Relaxed structures from a DFT study of these cases:
- N on Si's site with added H near the interface of Si3N4 on Si(001)
- N on Si's site near the interface of Si3N4 on Si(001)

They can include metastable forms and reference structures, such as a clean host or a free molecule. Learned potentials proposed many of the starting structures, and made any amorphous part.

A periodic cell (H18N73Si162, charge -1), relaxed in HSE06:
253
Lattice="11.5491 0 0 0 11.5491 0 0.5542 0.4135 28.1478" pbc="T T T"
H 7.195 2.597 0.026
Si 6.558 8.959 0.043
N 6.868 3.567 0.074
N 11.415 5.026 0.112
N 6.547 10.647 0.128
H 0.117 5.99 0.285
N 4.051 3.981 0.481
N 4.158 0.234 0.58
Si 9.705 0.469 0.809
Si 9.926 4.574 0.989
Si 9.715 8.489 0.972
Si 2.497 3.493 1.158
Si 2.549 11.544 1.248
Si 5.643 3.846 1.256
Si 2.824 7.757 1.366
Si 5.644 11.43 1.425
Si 5.215 7.861 1.575
Si 9.955 2.392 2.222
Si 2.135 5.699 2.377
Si 9.77 6.415 2.386
Si 9.632 10.224 2.493
Si 5.982 1.945 2.598
Si 5.884 5.866 2.588
Si 2.169 9.673 2.603
Si 2.273 1.837 2.712
Si 5.721 9.7 2.957
Si 8.028 2.2 3.744
Si 0.186 6.096 3.715
Si 0.199 2.201 3.777
Si 7.898 6.122 3.838
Si 0.101 9.926 3.785
Si 3.943 5.851 3.961
Si 7.833 9.881 3.98
Si 4.139 1.97 4.083
Si 3.841 9.777 4.247
Si 7.932 4.123 5.139
Si 0.179 4.151 5.119
Si 0.161 0.292 5.182
Si 7.886 0.303 5.245
Si 0.169 7.964 5.158
Si 4.042 3.973 5.327
Si 7.907 7.969 5.343
Si 3.896 7.793 5.432
Si 4.004 0.155 5.521
Si 9.83 4.129 6.535
Si 9.816 0.247 6.595
Si 2.056 4.099 6.578
Si 6.019 4.061 6.582
Si 5.932 7.877 6.637
Si 6.01 0.198 6.714
Si 1.998 0.269 6.682
Si 1.921 7.964 6.743
Si 9.904 7.974 6.678
Si 9.814 2.21 7.909
Si 2.022 2.211 7.979
Si 5.973 2.166 7.994
Si 2.016 5.979 7.999
Si 5.969 5.956 7.985
Si 9.854 5.999 7.983
Si 5.965 9.771 8.022
Si 1.724 9.953 8.093
Si 10.103 9.956 8.06
N 11.681 10.357 8.872
Si 11.676 2.118 9.344
Si 3.992 2.161 9.293
Si 7.914 2.16 9.318
Si 3.996 5.975 9.295
Si 7.901 5.969 9.324
Si 3.878 9.781 9.315
Si 8.001 9.753 9.348
Si 11.717 5.937 9.429
Si 11.69 11.502 10.275
Si 4.006 0.178 10.59
Si 7.884 0.181 10.601
Si 11.714 4.018 10.74
Si 3.99 4.071 10.681
Si 7.888 4.07 10.716
Si 3.977 7.848 10.724
Si 7.917 7.826 10.764
Si 11.75 7.858 10.752
Si 9.867 11.543 11.833
Si 2.012 11.618 11.815
Si 5.941 0.199 11.914
Si 5.914 4.071 12.036
Si 2.101 4.03 12.095
Si 9.806 4.024 12.094
Si 2.078 7.729 12.137
Si 9.858 7.691 12.108
Si 5.922 7.82 12.081
Si 9.852 1.954 13.174
Si 2.102 1.994 13.259
Si 5.886 2.1 13.297
Si 9.8 9.687 13.313
Si 2.064 9.785 13.287
Si 5.974 9.848 13.275
Si 2.156 5.865 13.621
Si 5.883 5.895 13.554
Si 9.791 5.86 13.61
Si 7.888 1.951 14.471
Si 4.028 9.989 14.549
Si 11.727 1.977 14.564
Si 3.995 2.125 14.734
Si 7.874 9.703 14.658
Si 11.706 9.743 14.685
Si 7.807 5.791 14.927
Si 11.763 5.88 14.984
Si 4.031 5.867 15.118
Si 7.854 11.682 15.908
Si 7.875 3.669 16.047
Si 4.111 8.181 15.952
Si 11.647 11.685 15.999
Si 4.012 0.242 16.112
Si 11.721 3.745 16.079
Si 7.774 7.829 16.134
Si 11.838 7.948 16.23
Si 3.997 3.743 16.538
H 9.616 9.777 17.128
Si 9.692 0.643 17.264
Si 9.803 3.109 17.269
Si 9.743 8.285 17.297
Si 5.902 8.498 17.44
Si 2.353 8.655 17.382
Si 6.032 11.667 17.375
Si 1.99 11.759 17.387
Si 6.177 3.153 17.626
Si 1.812 3.273 17.718
N 6.079 10.097 18.158
N 2.112 10.221 18.251
N 6.287 1.504 18.461
N 1.628 1.611 18.473
N 2.77 7.415 18.544
N 5.651 7.352 18.727
H 6.364 6.63 18.768
N 9.812 3.959 18.861
N 6.657 4.291 18.92
N 1.344 4.493 18.933
H 11.588 7.175 18.888
H 6.817 10.057 18.867
N 4.023 5.079 19.425
Si 4.177 6.813 19.398
N 11.143 9.865 19.437
Si 9.944 11.131 19.382
Si 1.36 7.318 19.532
Si 9.832 8.694 19.606
Si 8.233 4.038 19.655
Si 11.337 4.218 19.745
Si 1.256 10.128 19.782
Si 0.792 1.343 20.036
N 8.766 10.057 20.113
N 10.683 0.844 20.213
Si 6.422 1.672 20.212
Si 5.378 4.278 20.165
Si 2.477 4.875 20.25
H 10.065 1.625 20.397
N 1.641 8.712 20.548
N 7.828 2.607 20.615
N 5.11 2.688 20.694
N 0.511 2.9 20.654
N 1.748 6.312 20.81
N 1.607 11.516 20.8
H 4.008 10.222 20.893
N 9.31 7.752 20.989
H 6.147 8.672 21.043
N 8.402 5.035 21.067
N 4.157 7.152 21.176
N 10.955 5.044 21.255
N 6.003 0.561 21.516
Si 2.581 7.7 21.527
N 5.79 5.084 21.64
H 6.531 5.768 21.577
Si 8.369 9.213 21.593
Si 9.602 6.136 21.674
N 6.642 9.228 21.737
N 3.1 4.361 21.803
N 4.004 10.396 21.898
Si 11.256 3.471 22.035
Si 8.311 3.581 21.984
Si 4.894 1.79 22.156
Si 4.295 5.683 22.194
Si 2.662 11.469 22.224
Si 5.716 10.574 22.298
N 3.179 1.57 22.363
N 9.791 2.763 22.375
H 11.604 8.729 22.469
Si 2.512 3.102 22.831
H 11.027 11.576 22.813
N 11.316 7.955 23.052
N 2.418 8.075 23.113
N 0.829 3.047 23.216
N 8.983 9.542 23.226
N 9.289 6.414 23.411
N 8.01 3.808 23.697
N 5.446 2.03 23.818
Si 9.824 8.083 23.823
N 2.096 10.845 23.801
N 10.895 11.535 23.821
N 8.231 0.946 23.869
Si 9.118 2.414 23.901
N 4.233 5.934 23.902
Si 1.115 7.427 23.939
N 6.065 10.82 24.008
N 1.375 5.788 24.105
H 4.433 7.934 24.248
Si 9.235 11.081 24.185
Si 2.667 9.255 24.307
Si 6.594 0.879 24.448
N 3.088 3.521 24.373
H 0.619 5.274 24.545
Si 8.398 5.323 24.476
Si 2.844 5.196 24.744
N 4.299 8.835 24.695
Si 11.998 2.757 24.842
Si 0.807 11.552 24.776
N 7.049 6.293 24.889
Si 5.498 5.639 25.016
N 10.29 2.531 25.067
Si 4.472 2.79 25.072
N 1.403 8.447 25.32
Si 5.562 9.774 25.294
N 1.303 1.496 25.538
N 10.099 8.408 25.549
N 5.236 4.14 25.792
N 11.953 4.092 25.913
N 8.808 10.839 25.859
N 9.113 4.888 26.015
N 11.9 10.728 26.149
N 6.579 1.008 26.19
N 3.933 1.728 26.318
Si 10.31 3.73 26.257
N 6.983 8.843 26.285
Si 11.662 9.054 26.257
Si 6.773 7.078 26.44
Si 8.82 9.229 26.357
N 2.823 5.34 26.485
N 4.757 10.578 26.532
N 5.196 6.522 26.555
Si 2.317 1.726 26.949
Si 5.045 0.632 27.01
H 4.04 10.04 26.996
Si 8.002 11.941 27.039
Si 4.449 5.069 27.073
Si 1.428 4.58 27.168
H 10.253 3.255 27.639
Si 8.59 5.101 27.687
N 7.791 6.598 27.69
Si 11.996 11.091 27.829
N 9.033 1.331 27.905
N 2.084 3.196 27.945
N 11.595 9.268 28.023
N 2.036 11.9 28.007
H 8.377 7.333 28.073
H 2.998 8.354 28.084
N 8.839 9.01 28.064

A periodic cell (H19N73Si162), relaxed in r2SCAN:
254
Lattice="11.5491 0 0 0 11.5491 0 0.5542 0.4135 28.1478" pbc="T T T"
H 7.164 2.564 0.021
Si 6.546 8.949 0.048
N 6.831 3.534 0.076
N 11.387 5.027 0.09
N 6.539 10.639 0.132
H 0.086 5.993 0.267
N 3.999 3.936 0.464
N 4.131 0.22 0.569
Si 9.695 0.459 0.801
Si 9.911 4.553 0.985
Si 9.703 8.469 0.974
Si 2.446 3.464 1.15
Si 5.584 3.803 1.24
Si 2.524 11.519 1.238
Si 2.777 7.726 1.334
Si 5.613 11.413 1.417
Si 5.173 7.836 1.544
Si 9.94 2.365 2.229
Si 2.091 5.669 2.362
Si 9.747 6.389 2.383
Si 5.816 5.814 2.535
Si 9.604 10.207 2.486
Si 5.917 1.917 2.605
Si 2.126 9.64 2.581
Si 2.229 1.804 2.708
Si 5.663 9.676 2.932
Si 7.978 2.187 3.703
Si 7.827 6.032 3.749
Si 0.161 6.066 3.726
Si 0.174 2.139 3.811
Si 11.615 9.887 3.782
Si 3.899 5.801 3.943
Si 7.776 9.852 3.932
Si 4.067 1.903 4.111
Si 3.792 9.737 4.235
Si 0.169 4.108 5.121
Si 7.918 4.082 5.131
Si 0.117 0.213 5.229
Si 7.793 0.3 5.166
Si 0.121 7.941 5.173
Si 7.76 7.868 5.188
Si 4.022 3.927 5.319
Si 3.836 7.749 5.407
Si 3.885 11.628 5.574
Si 9.69 0.223 6.518
Si 9.832 4.062 6.543
Si 9.703 7.83 6.477
Si 2.046 4.027 6.579
Si 6.008 4.03 6.568
Si 5.872 7.836 6.597
Si 5.948 0.188 6.674
Si 1.89 0.123 6.842
Si 1.897 7.926 6.767
Si 9.546 9.786 7.743
Si 9.822 2.127 7.918
Si 9.825 5.981 7.935
Si 2.041 2.149 7.997
Si 5.977 2.142 7.983
Si 2.058 5.927 7.968
Si 5.97 5.934 7.963
Si 5.907 9.757 7.955
Si 1.893 9.766 8.366
H 10.773 9.785 8.555
Si 4.019 2.147 9.306
Si 7.922 2.142 9.311
Si 4.021 5.962 9.296
Si 7.904 5.953 9.306
Si 0.191 6.062 9.344
Si 7.805 9.74 9.306
Si 4.024 9.773 9.348
Si 11.713 2.008 9.359
N 0.803 9.746 9.836
Si 4.092 0.186 10.621
Si 7.946 0.164 10.58
Si 0.398 8.137 10.646
Si 0.368 11.383 10.568
Si 4.023 4.069 10.681
Si 7.908 4.064 10.702
Si 11.738 4.065 10.709
Si 4.094 7.843 10.723
Si 7.935 7.837 10.713
Si 6.029 0.222 11.932
Si 9.918 11.569 11.864
Si 2.193 0.192 11.99
Si 5.949 4.083 12.036
Si 9.934 7.881 11.989
Si 2.13 4.081 12.083
Si 9.84 4.063 12.063
Si 2.211 7.848 12.147
Si 6.003 7.826 12.106
Si 9.903 2.006 13.172
Si 2.189 2.111 13.348
Si 5.944 2.126 13.31
Si 6.031 9.868 13.283
Si 9.835 9.755 13.361
Si 2.154 9.856 13.369
Si 9.897 5.961 13.501
Si 2.185 5.927 13.594
Si 5.94 5.91 13.553
Si 7.945 1.994 14.476
Si 11.77 2.014 14.578
Si 4.116 10.02 14.6
Si 7.908 9.729 14.685
Si 11.757 9.777 14.712
Si 4.078 2.189 14.782
Si 7.897 5.859 14.868
Si 11.806 5.931 14.968
Si 4.079 5.923 15.106
Si 7.896 11.721 15.908
Si 7.941 3.735 16.025
Si 4.166 8.211 15.986
Si 11.681 11.724 16.016
Si 4.056 0.286 16.134
Si 11.75 3.79 16.077
Si 7.813 7.851 16.144
Si 0.326 7.977 16.242
Si 4.038 3.803 16.56
H 9.644 9.783 17.132
Si 9.721 0.677 17.279
Si 9.838 3.151 17.274
Si 9.776 8.295 17.308
Si 2.393 8.68 17.396
Si 6.076 11.704 17.377
Si 2.026 11.789 17.4
Si 5.95 8.522 17.472
Si 6.223 3.219 17.616
Si 1.84 3.309 17.722
N 6.131 10.133 18.166
N 2.137 10.247 18.259
N 6.329 1.553 18.442
N 1.654 1.642 18.479
N 2.805 7.436 18.55
N 5.693 7.388 18.766
N 9.836 3.998 18.863
N 6.687 4.334 18.923
N 1.366 4.523 18.931
H 6.431 6.696 18.861
H 11.616 7.18 18.891
H 6.862 10.101 18.888
N 4.048 5.103 19.429
Si 4.21 6.837 19.415
N 11.153 9.887 19.443
Si 9.951 11.152 19.399
Si 1.384 7.332 19.536
Si 9.844 8.71 19.616
Si 8.258 4.067 19.661
Si 11.36 4.251 19.753
Si 1.267 10.147 19.79
Si 0.804 1.368 20.045
N 8.769 10.075 20.118
N 10.69 0.87 20.224
Si 6.443 1.685 20.205
Si 5.401 4.299 20.169
Si 2.5 4.892 20.256
H 10.068 1.653 20.392
N 1.659 8.731 20.548
N 7.848 2.622 20.606
N 5.127 2.703 20.681
N 0.524 2.926 20.652
N 1.768 6.328 20.813
N 1.61 11.534 20.804
H 4.012 10.247 20.873
N 9.312 7.759 20.987
H 6.149 8.679 21.015
N 8.415 5.049 21.077
N 4.177 7.168 21.192
N 10.972 5.067 21.265
N 6.01 0.563 21.496
Si 2.597 7.72 21.534
H 6.54 5.79 21.602
Si 8.365 9.216 21.597
N 5.805 5.095 21.655
Si 9.615 6.149 21.683
N 6.638 9.222 21.727
N 3.112 4.367 21.805
N 4.003 10.395 21.884
Si 11.261 3.484 22.038
Si 8.312 3.592 21.987
Si 4.9 1.798 22.142
Si 4.307 5.693 22.209
Si 2.667 11.473 22.229
Si 5.716 10.573 22.286
N 3.186 1.575 22.352
N 9.795 2.777 22.379
H 11.593 8.769 22.497
Si 2.515 3.103 22.828
H 11.023 11.565 22.799
N 11.308 7.968 23.05
N 2.415 8.078 23.117
N 0.83 3.035 23.211
N 8.97 9.536 23.233
N 9.295 6.409 23.422
N 7.996 3.805 23.699
N 5.445 2.032 23.809
Si 9.819 8.079 23.835
N 2.103 10.84 23.806
N 10.893 11.52 23.81
N 8.224 0.94 23.856
Si 9.108 2.41 23.898
N 4.227 5.938 23.912
Si 1.107 7.427 23.932
N 6.058 10.819 23.999
N 1.361 5.784 24.078
H 4.441 7.922 24.232
Si 9.229 11.077 24.182
Si 2.671 9.247 24.319
Si 6.589 0.879 24.442
N 3.084 3.525 24.369
H 0.599 5.27 24.511
Si 8.389 5.318 24.483
Si 2.826 5.198 24.736
N 4.304 8.817 24.692
Si 11.981 2.745 24.834
Si 0.801 11.539 24.772
N 7.043 6.296 24.891
Si 5.495 5.633 25.023
N 10.275 2.506 25.071
Si 4.466 2.791 25.065
N 1.403 8.432 25.328
Si 5.558 9.767 25.284
N 1.288 1.487 25.53
N 10.092 8.393 25.559
N 5.235 4.132 25.796
N 11.934 4.091 25.891
N 8.804 10.835 25.86
N 9.089 4.862 26.027
N 11.887 10.713 26.144
N 6.567 1.003 26.187
N 3.916 1.729 26.31
Si 10.298 3.714 26.255
N 6.976 8.836 26.285
Si 11.66 9.035 26.263
Si 6.762 7.071 26.45
Si 8.813 9.222 26.359
N 2.803 5.335 26.477
N 4.741 10.575 26.516
N 5.186 6.513 26.571
Si 2.296 1.718 26.938
Si 5.024 0.63 26.997
H 4.032 10.03 26.988
Si 7.989 11.937 27.036
Si 4.427 5.059 27.069
Si 1.403 4.578 27.151
H 10.279 3.25 27.64
Si 8.56 5.071 27.699
N 7.777 6.578 27.702
Si 11.983 11.079 27.823
N 9.018 1.333 27.903
N 2.036 3.183 27.934
N 11.589 9.251 28.03
N 2.021 11.886 27.993
H 8.374 7.305 28.084
H 2.944 8.316 28.052
N 8.829 9 28.069

A periodic cell (H19N73Si162), relaxed in r2SCAN:
254
Lattice="11.5491 0 0 0 11.5491 0 0.5542 0.4135 28.1478" pbc="T T T"
H 7.197 2.59 0.013
Si 6.566 8.966 0.043
N 6.866 3.561 0.065
N 11.41 5.046 0.095
N 6.564 10.655 0.131
H 0.12 6.01 0.272
N 4.047 3.971 0.476
N 4.164 0.238 0.578
Si 9.716 0.479 0.795
Si 9.924 4.586 0.978
Si 9.718 8.489 0.973
Si 2.489 3.488 1.149
Si 5.641 3.839 1.246
Si 2.554 11.542 1.241
Si 2.819 7.755 1.334
Si 5.652 11.435 1.42
Si 5.213 7.865 1.555
Si 9.959 2.401 2.21
Si 2.131 5.701 2.359
Si 9.767 6.42 2.381
Si 9.629 10.231 2.484
Si 5.987 1.943 2.595
Si 5.881 5.866 2.565
Si 2.165 9.666 2.584
Si 2.273 1.835 2.705
Si 5.719 9.7 2.948
Si 8.035 2.2 3.736
Si 0.184 6.099 3.702
Si 0.202 2.209 3.764
Si 7.891 6.116 3.818
Si 0.098 9.926 3.767
Si 3.944 5.843 3.939
Si 7.832 9.878 3.969
Si 4.138 1.965 4.074
Si 3.836 9.769 4.232
Si 7.927 4.122 5.125
Si 0.181 4.157 5.107
Si 0.167 7.969 5.143
Si 0.161 0.294 5.157
Si 7.883 0.297 5.238
Si 4.045 3.97 5.311
Si 7.893 7.959 5.321
Si 3.906 7.781 5.409
Si 4.001 0.145 5.511
Si 9.826 4.135 6.515
Si 9.826 0.271 6.579
Si 2.061 4.107 6.559
Si 6.019 4.062 6.57
Si 5.931 7.871 6.629
Si 9.891 7.957 6.647
Si 6.007 0.201 6.707
Si 1.987 0.294 6.665
Si 1.932 7.95 6.713
Si 9.8 2.225 7.9
Si 2.038 2.227 7.969
Si 5.972 2.171 7.984
Si 2.029 5.978 7.991
Si 5.968 5.954 7.978
Si 9.841 5.995 7.973
Si 5.966 9.771 8.004
Si 1.826 9.948 8.035
Si 10.01 9.946 8.002
N 11.691 10.209 8.992
Si 11.679 2.136 9.307
Si 3.999 2.17 9.292
Si 7.907 2.167 9.314
Si 4 5.973 9.294
Si 7.895 5.966 9.321
Si 3.911 9.791 9.321
Si 11.715 5.883 9.397
Si 7.974 9.76 9.353
H 11.688 9.321 9.643
Si 11.698 11.596 10.348
Si 4.014 0.192 10.589
Si 7.881 0.193 10.598
Si 3.992 4.075 10.684
Si 7.884 4.073 10.718
Si 3.984 7.848 10.717
Si 11.714 3.997 10.752
Si 11.741 7.696 10.839
Si 7.906 7.824 10.757
Si 2.04 11.643 11.842
Si 5.943 0.208 11.92
Si 9.847 11.563 11.854
Si 5.914 4.076 12.04
Si 2.107 4.033 12.101
Si 9.799 4.025 12.097
Si 9.817 7.691 12.139
Si 5.92 7.827 12.084
Si 2.11 7.736 12.161
Si 9.845 1.968 13.196
Si 2.111 2.012 13.285
Si 5.886 2.108 13.303
Si 9.803 9.698 13.325
Si 2.063 9.797 13.301
Si 5.973 9.854 13.276
Si 2.158 5.864 13.636
Si 5.881 5.9 13.556
Si 9.786 5.854 13.626
Si 7.88 1.956 14.484
Si 11.728 1.98 14.575
Si 4.032 9.997 14.557
Si 7.871 9.708 14.66
Si 11.705 9.748 14.699
Si 4.005 2.137 14.751
Si 7.8 5.794 14.934
Si 11.763 5.885 14.994
Si 4.036 5.879 15.13
Si 7.853 11.682 15.914
Si 4.115 8.191 15.962
Si 11.642 11.69 16.012
Si 4.012 0.248 16.119
Si 7.875 3.678 16.053
Si 11.722 3.749 16.085
Si 7.774 7.832 16.137
Si 11.838 7.95 16.24
Si 4 3.755 16.552
H 9.61 9.763 17.127
Si 9.685 0.648 17.277
Si 9.803 3.117 17.273
Si 9.739 8.275 17.304
Si 2.357 8.658 17.391
Si 6.032 11.668 17.382
Si 1.99 11.763 17.395
Si 5.908 8.501 17.45
Si 6.18 3.165 17.628
Si 1.814 3.281 17.724
N 6.073 10.1 18.173
N 2.11 10.225 18.258
N 6.291 1.51 18.456
N 1.628 1.616 18.479
N 2.772 7.417 18.548
N 5.662 7.349 18.73
H 6.374 6.624 18.768
N 9.815 3.971 18.861
N 6.66 4.302 18.921
N 1.347 4.504 18.931
H 11.587 7.164 18.905
H 6.805 10.063 18.894
N 4.026 5.082 19.426
Si 4.184 6.816 19.4
N 11.132 9.874 19.444
Si 9.929 11.14 19.399
Si 1.359 7.317 19.543
Si 9.821 8.698 19.611
Si 8.236 4.046 19.657
Si 11.34 4.23 19.748
Si 1.247 10.131 19.792
Si 0.786 1.35 20.047
N 8.747 10.064 20.119
N 10.671 0.854 20.226
Si 6.427 1.664 20.213
Si 5.381 4.282 20.168
Si 2.48 4.875 20.256
H 10.051 1.638 20.4
N 7.834 2.604 20.61
N 1.637 8.716 20.553
N 5.114 2.687 20.687
N 0.513 2.909 20.654
N 1.755 6.314 20.817
N 1.596 11.52 20.808
H 4.01 10.233 20.877
N 9.301 7.75 20.987
N 8.402 5.035 21.07
H 6.131 8.649 21.052
N 4.166 7.16 21.178
N 10.96 5.055 21.257
N 6.003 0.552 21.509
Si 2.588 7.709 21.531
N 5.794 5.085 21.647
H 6.531 5.777 21.582
Si 8.355 9.208 21.599
Si 9.603 6.138 21.673
N 6.629 9.208 21.744
N 3.105 4.361 21.808
N 3.997 10.387 21.887
Si 11.258 3.478 22.038
Si 8.306 3.58 21.985
Si 4.894 1.789 22.15
Si 4.301 5.689 22.201
Si 2.661 11.466 22.227
Si 5.709 10.564 22.294
N 3.179 1.568 22.362
N 9.792 2.771 22.379
H 11.603 8.763 22.485
Si 2.514 3.1 22.834
H 11.035 11.569 22.802
N 11.317 7.971 23.05
N 2.423 8.075 23.117
N 0.829 3.04 23.217
N 8.974 9.538 23.23
N 9.299 6.41 23.413
N 7.999 3.807 23.7
N 5.449 2.035 23.812
Si 9.826 8.081 23.828
N 2.107 10.838 23.808
N 10.902 11.526 23.812
N 8.23 0.943 23.856
Si 9.113 2.414 23.901
N 4.232 5.94 23.907
Si 1.113 7.429 23.934
N 6.059 10.822 24.004
N 1.367 5.786 24.086
H 4.448 7.928 24.241
Si 9.238 11.081 24.176
Si 2.676 9.246 24.317
Si 6.595 0.882 24.44
N 3.09 3.527 24.374
H 0.605 5.271 24.515
Si 8.396 5.325 24.474
Si 2.836 5.202 24.739
N 4.309 8.824 24.698
Si 11.99 2.749 24.841
Si 0.811 11.544 24.774
N 7.051 6.306 24.883
Si 5.504 5.643 25.015
N 10.282 2.516 25.073
Si 4.477 2.799 25.067
N 1.412 8.433 25.329
Si 5.563 9.775 25.291
N 1.301 1.493 25.536
N 10.104 8.399 25.555
N 5.248 4.143 25.794
N 11.949 4.09 25.905
N 8.821 10.844 25.857
N 9.109 4.884 26.014
N 11.903 10.719 26.148
N 6.583 1.011 26.186
N 3.934 1.738 26.316
Si 10.307 3.727 26.253
N 6.989 8.849 26.285
Si 11.672 9.041 26.264
Si 6.775 7.085 26.439
Si 8.828 9.232 26.355
N 2.822 5.344 26.481
N 4.756 10.584 26.528
N 5.199 6.528 26.562
Si 2.315 1.73 26.941
Si 8.009 0.4 27.03
Si 5.045 0.64 27.003
H 4.038 10.046 26.994
Si 4.45 5.074 27.069
Si 1.422 4.588 27.158
H 10.267 3.273 27.64
Si 8.588 5.101 27.684
N 7.792 6.598 27.691
Si 12.005 11.088 27.825
N 9.039 1.346 27.896
N 2.07 3.199 27.941
N 11.608 9.26 28.033
N 2.044 11.899 28
H 8.384 7.33 28.074
H 2.989 8.353 28.052
N 8.847 9.014 28.066
